double perovskite CuO₆OsSr₂
functional: r2SCAN meta-GGA
remark: doubtful
total magnetic moment per atom: 0.24 Bohr magnetons per atom

monoclinic Al₂Ga₄PSb₅ [Cm]
functional: r2SCAN meta-GGA
average DOS within approximately ±0.4 eV of the Fermi level: 0.051 states/eV per atom

hexagonal Ga₃IrY₂ [P6₃/mmc], Ge_Ga center, substituted fraction x = 1/18
functional: HSE06 hybrid DFT
average DOS within approximately ±0.4 eV of the Fermi level: 0.405 states/eV per atom

Al6PAs5 [C2], (100) surface, 6.0 Å film
functional: r2SCAN meta-GGA
CBM depth below vacuum: 4.98 eV

Ir2Si [Pnma]
functional: HSEsol
computed energy gap: 0.00 eV

orthorhombic Ba₃Ge₄ [Immm], (100) facet, slab thickness = 4.2 Å
functional: r2SCAN meta-GGA
work function: 2.78 eV

La3Pd2Ge2 [Immm]
functional: DFT (PBEsol)
computed energy gap: 0.00 eV

triclinic copper(II) tungstate, (110) facet, slab thickness = 3.4 Å
functional: DFT (PBEsol)
remark: not the ground state
maximum spin magnetic moment on a single atom: 0.587 μ_B

monoclinic Ca₂Cu₃O₆Sr [C2/m]
functional: DFT (PBEsol)
polycrystalline longitudinal sound velocity: 6.528 km s⁻¹
transverse wave speed c_T in a polycrystalline solid: 3.674 km s⁻¹
elastic Debye temperature θ_D: 531.8 K

trigonal Cl₆MnRbV [P312], (112̄0) facet, slab thickness = 6.3 Å
functional: r2SCAN meta-GGA
surface formation energy: 0.13 J/m^2

Ti4MoN4 [I4/m], (100) surface, 13.2 Å film
functional: HISS
work function: 2.74 eV

triclinic Ge₂PS₃Sc₆ [P1̄]
functional: HISS
average DOS within approximately ±0.4 eV of the Fermi level: 0.165 states/eV per atom

trigonal O₆Pd₂Zr [P3̄1m], (112̄0) facet, slab thickness = 10.2 Å
functional: SevenNet-l3i5 (machine-learned potential)
surface formation energy: 1.11 J/m^2

rhombohedral Ir₄SSb₄Se₃ [R3]
functional: HSE06 hybrid DFT
average volume per atom: 19.4 Å^3/atom

ordered SnS₁.₅Se₀.₅, Sb_Se center in a sheet, substituted fraction x = 1/6
functional: HSE06 hybrid DFT
computed widest band gap in the vicinity of the Fermi level: 0.928 eV
computed HOMO-LUMO gap: 0.928 eV
total spin moment per cell: 1 μ_B
maximum spin magnetic moment on a single atom: 0.426 μ_B

Hf2PdSi2 [Immm]
functional: MS0
average DOS within approximately ±0.2 eV of the Fermi level: 0.492 states/eV per atom

hexagonal Fe₆MgP₄ [P6̄m2], O_P center (6-fold site), substituted fraction x = 1/12
functional: PBEsol+DMFT
remark: doubtful: the result may owe much to the strain of another method's geometry
largest long-lived d-shell local moment in the paramagnetic state: 1.592 μ_B
max. d-shell μ_inst: 2.214 μ_B

triclinic Cl₁₀Li₂Pb₃Sn [P1]
functional: HSE06 hybrid DFT
computed energy gap: 3.77 eV

tetragonal AgCoRu₆ [P4/mmm], neutral V_Co center, relative to the pure elements, supercell of 32 atoms
functional: optB88-vdW
remark: doubtful: it includes the strain energy of another functional's geometry
E_form: 2.76 eV

tetragonal Co₃Ga₂V [P4/mmm], (101) facet, slab thickness = 10.4 Å
functional: vdW-DF2
average DOS within approximately ±0.2 eV of the Fermi level: 0.730 states/eV per atom

orthorhombic InN₃ScY [Imm2], neutral V_In center, 30-atom supercell
functional: r2SCAN meta-GGA
computed widest band gap in the vicinity of the Fermi level: 1.462 eV
computed HOMO-LUMO gap: 0.000 eV

hexagonal Au₂Ga₂Sn [P6₃/mmc]
functional: rev-vdW-DF2
average DOS within approximately ±0.2 eV of the Fermi level: 0.361 states/eV per atom

HfTa2MoC3 [Cm]
functional: N12
average DOS within approximately ±0.4 eV of the Fermi level: 0.323 states/eV per atom

fergusonite lanthanum niobate, Cd_La center, substituted fraction x = 1/4
functional: r2SCAN meta-GGA
total spin moment per cell: 1 μ_B
maximum spin magnetic moment on a single atom: 0.122 μ_B